Calculated properties

Q: What does DFT-r2SCAN give for Ca2Pt4CuGa3 (P-4m2)?
A: The plasma frequency is 4.26 eV, the rms Fermi velocity is 6.01 ×10⁵ m/s, the resistivity times mean free path is 16.8 ×10⁻¹⁶ Ω m², the lowest plasma frequency is 4.12 eV, the highest plasma frequency is 4.32 eV and the resistivity times mean free path along best axis is 15.8 ×10⁻¹⁶ Ω m².

Q: What does DFT-r2SCAN give for BaMg2Au4Al (R-3m)?
A: The plasma frequency is 4.66 eV, the rms Fermi velocity is 7.05 ×10⁵ m/s, the resistivity times mean free path is 17.7 ×10⁻¹⁶ Ω m², the lowest plasma frequency is 3.01 eV, the highest plasma frequency is 5.30 eV and the resistivity times mean free path along best axis is 14.3 ×10⁻¹⁶ Ω m².